DFT results

Calculations on the (112̄0) surface of yttrium monoaluminate (YAlO₃) (space group R3̄c) (10.6 Å slab) with DFT (PBE) yield an ionisation energy of 6.5 eV. With DFT (PBE), we obtain for a slab model of the (111) surface of dilithium telluride (Li₂Te) (thickness ~11 Å, Na replacing the outermost Li atoms) an ionisation energy of 2.8 eV. Calculations on the (112̄0) surface of YScInN₃ (space group P3m1) (10.1 Å slab) with PET-OMAD-S+D3(BJ) (machine-learned potential) yield a specific surface energy of 2.7 J/m2. With PBE+rVV10L, we obtain for the (010) surface of alpha-tin(II) sulfide (space group Pnma) (8.0 Å slab) a calculated band gap of 1.0 eV. As measured, bulk SnS (Pnma) has a band gap of 1.09 eV. With DFT (PBE), we obtain for a slab model of the (110) surface of aluminium arsenide (AlAs) (thickness ~12 Å, Sb replacing the outermost As atoms) an ionisation energy of 4.6 eV. With DFT (r2SCAN), we obtain for the (110) surface of MgCdSe₂ (space group I4̄2d) (17.0 Å slab) a calculated minimum vertical band gap of 2.363 eV. Calculations on the (111) surface of antifluorite dipotassium sulfide (16.6 Å slab) with DFT-LDA yield a specific surface energy of 0.2 J/m2. With DFT (PBE), we obtain for the (110) surface of rock-salt NaCl (4.0 Å slab) an ionisation energy of 6.6 eV. As measured, NaCl (Fm-3m) has an ionisation energy of 8.54 eV (photoelectric threshold). Calculations on the neutral Sn vacancy (10-fold site) in Pt₂Sn₃ (space group P6₃/mmc) (simulation box of 30 atoms) with DFT (PBE) (remark: doubtful) yield a mean density of states in a window of roughly ±0.4 eV centred on EF of 0.357 states/eV per atom. Calculations on Sc₂In₂AlN₅ (space group C2/m) with DFT (r2SCAN) yield an effective mass of electrons of 0.55 m_0. With rev-vdW-DF2, we obtain for a sheet of WMoO6 (space group Pmc21) (2 layers) a calculated band gap of 0.7 eV. With DFT (PBE), we obtain for 1T-LiTiS2 (space group P-3m1) a calculated band gap of 0.0 eV. With DFT (PBEsol), we obtain for a slab model of the (110) surface of LiAg (thickness ~11 Å, Zn replacing the outermost Li atoms) a mean density of states in a window of roughly ±0.2 eV centred on EF of 0.354 states/eV per atom. With DFT (r2SCAN), we obtain for neutral interstitial Li in WMoSe₄ (space group P6̄m2) (simulation box of 24 atoms) (remark: doubtful) a net magnetic moment of the simulation cell (spin only) of 0.324 Bohr magnetons and a maximum local spin moment of 0.122 Bohr magnetons. Calculations on Mg₂CdZnO₄ (space group Pm) with rSCAN (remark: doubtful: it includes the strain energy of another functional's geometry) yield an enthalpy of formation of -2.2 eV/atom. Calculations on a free-standing 2D crystal of CrSiTeS₂ with rSCAN (remark: not the ground state; doubtful: it includes the strain energy of another functional's geometry) yield an enthalpy of formation of -0.6 eV/atom. Calculations on As on the Ge site in GeCSi₆ (space group R3) (1 of 4 replaced) with DFT (PBEsol) (remark: doubtful) yield a mean density of states in a window of roughly ±0.4 eV centred on EF of 0.208 states/eV per atom. Calculations on Sc₄AlGaN₆ (space group Cm) with revPBE yield an enthalpy of formation of -1.5 eV/atom. With DFT (PBEsol), we obtain for the neutral C vacancy in Ge₅Si₂C (space group P3m1) (simulation box of 32 atoms) a mean outward displacement of first-shell atoms from the defect site of -0.208 Å and a largest atomic shift in the host crystal of 1.421 Å. With SevenNet-l3i5 (machine-learned potential), we obtain for the (010) surface of SnSi₂Ge₃ (space group Imm2) (12.1 Å slab, dangling bonds saturated with H) a surface energy referenced to the bulk and molecular H₂ of 0.299 J/m2. Calculations on Fe on the W site (next to 6 S) in W₂S₃Se (space group P3m1) (doped at 1 in 8, biaxially strained by +1% in the (0001) plane) with DFT-LDA yield a net magnetic moment of the simulation cell (spin only) of 2 Bohr magnetons and a maximum local spin moment of 1.703 Bohr magnetons. Calculations on the (112̄0) surface of KYS₂ (space group R3̄m) (10.1 Å slab) with DFT (PBEsol) yield an ionisation energy of 4.5 eV. Calculations on the (001) surface of B1 scandium mononitride (6.7 Å slab) with DFT (PBE) yield an ionisation energy of 3.5 eV. With MACE-MPA-0 (machine-learned potential), we obtain for Ta₃Mo₅ (space group Im3̄m) a ΔE_mix vs. Im3̄m Mo and Im3̄m Ta of -157.1 meV atom⁻¹, a Hill-averaged Poisson ratio of 0.354, a longitudinal wave speed cL in a polycrystal of 5.648 km/s, a transverse wave speed cT in a polycrystalline solid of 2.685 km/s and a θD from elastic constants of 352.6 K.